First-principles data

Task: estimate the HSE06 on r²SCAN geometries result for an extra Na atom in amorphous Ta2O5 (Fermi level at mid-gap) (remark: not checked against measurements; a learned potential made the glass).
Answer: charge state with the lowest formation energy 1 e

Q: What does r²SCAN + one-dimensional multiphonon theory with HSE06 coupling give for substitutional selenium on the oxygen site in baddeleyite-type hafnium oxide (O sublattice position coordinated by 3 Hf atoms, mean separation 2.08 Å, total spin magnetization 0 μB (charge state +2), 1 μB (charge state +1)) (remark: it has rearranged away from the named sites; one charge is never the lowest (negative U); the host also self-traps holes; depends on where the coupling is taken; such values missed their lab check badly, and real capture can be far faster)?
A: The hole capture cross-section σp at room temperature via direct multiphonon emission, defect charge q = +1 before capture is 2.4e-17 cm².